When interstitial P in MgO [Fm-3m] (charge -1) is calculated with DFT (PBEsol), the on-site IFC of P (softest axis) is 20.2 eV/Å², the on-site force constant of P along the intermediate principal axis is 20.2 eV/Å² and the P self-force constant along the stiffest principal axis is 38.5 eV/Å².